Within HSE06, Ir₃RuLa₂ (space group P6₃/mmc, No. 194) (remark: doubtful: it includes the strain energy of another functional's geometry) is found to have a formation energy of -0.62 eV per atom.
The (100) face of Al₂Ga₂Eu (space group I4/mmm, No. 139) (film 4.2 angstroms in thickness) was studied in PBEsol, where its mean distance to the nearest neighbour equals 2.710 Å, its distance between the film's outermost nuclei equals 2.273 Å and its shortest distance between two atoms equals 2.577 Å.
NiTa2O6 (space group P42/mnm) was studied in AM05 (remark: doubtful), where its computed widest gap near the Fermi level equals 0.605 eV.
Ca₄H₇F (space group P4̄3m, No. 215) was studied in r2SCAN0, where its computed band gap equals 3.09 eV.
Within HSE06, the (11-20) surface of In3AlAs2Sb2 (space group P3m1) (4.4 Å film) is found to have a computed band gap of 2.23 eV.
Within SevenNet-0 (machine-learned potential), Fe2PtPdGaSi (space group P4mm) is found to have a volume of 13.2 Å³ per atom.
Within r²SCAN, a neutral Zn interstitial in Cd3Zn2SSe4 (space group Cm) (30-atom cell) is found to have a computed widest gap near the Fermi level of 0.597 eV and a computed gap between filled and empty levels of 0.597 eV.
Within r²SCAN, the (110) face of Al₃AgMn₂ (space group P4/mmm, No. 123) (film 7.8 angstroms in thickness) is found to have a surface energy of 1.49 J/m².
Within PBEsol, hydrogen at the oxygen position (site 5 of 5) in alpha-MoNiO₄ (1-in-16 replacement) is found to have a substitution energy of 3.39 eV.
Within PBEsol+DMFT, the (101) face of Al₂Co₃Mn (space group P4/mmm, No. 123) (film 5.4 angstroms in thickness) is found to have a largest lasting moment of a d shell in the paramagnet of 3.528 μB and a largest instantaneous moment of a d shell of 3.692 μB.
Phosphorus at the antimony position (4-fold site) in ZnPdBaSb₂ (space group Cmme, No. 67) (1-in-12 replacement) was studied in HSE06, where its density of states within about 0.4 eV of the Fermi level equals 0.228 states/eV per atom.
Within rMS-RPBEl, ordered Cd₀.₇₅Zn₀.₂₅Te (space group I4̄2m, No. 121) is found to have a volume of 34.0 Å³ per atom.
The (110) surface of TaPt (space group Pmma) (8.7 Å film) was studied in HSE06, where its density of states within about 0.2 eV of the Fermi level equals 0.487 states/eV per atom.
Within HISS, the (110) face of GaAgScLa (space group F4̄3m, No. 216) (film 5.1 angstroms in thickness) is found to have an electron affinity of 2.71 eV.
The (001) face of alpha-HgNa (film 5.1 angstroms in thickness) was studied in LDA (remark: doubtful), where its work function equals 2.95 eV.
Within r²SCAN, selenium at the zinc position in MoZnO₄ (space group P2/c, No. 13) (1-in-4 replacement) is found to have a net spin moment of the cell of 2 μB.
Within r²SCAN, SrAu3Ga (space group P4/nmm) is found to have a density of states within about 0.4 eV of the Fermi level of 0.309 states/eV per atom.
Within rVV10, MgPbBr4 (space group P2/m) is found to have a hole mass (harmonic mean over directions) of 0.792 m_e, a shear modulus (Hill average) of 9.56 GPa, a Young's modulus (Hill average) of 24.69 GPa and a Poisson's ratio (Hill average) of 0.291.
The (112̄0) face of Hg₃S₂Se (space group P3m1, No. 156) (film 8.4 angstroms in thickness) was studied in HSEsol+SOC (remark: doubtful: the cells may differ in a second way, such as a distortion that only some of them made, so their differences needn't come from the stated change), where its ionization potential equals 6.01 eV.
Within PBEsol, Cu₄NiRh (space group P4/mmm, No. 123) is found to have a formation energy of 0.05 eV per atom.
RhNi2Al3 (space group P4/mmm) was studied in r²SCAN, where its lattice constant a equals 2.904 Å and its lattice constant c equals 8.726 Å.
Within r2SCAN+rVV10, Hf3Fe2Cu (space group P4/mmm) is found to have a volume of 15.6 Å³ per atom.
Aluminum at the platinum position in 1T-PtSe₂ (space group P3̄m1, No. 164) (1-in-9 replacement) was studied in vdW-DF-cx, where its density of states within about 0.4 eV of the Fermi level equals 0.220 states/eV per atom.
Pb2Sn4CdHgTe8 (space group Fmmm) was studied in SevenNet-0 (machine-learned potential), where its volume equals 32.6 Å³ per atom.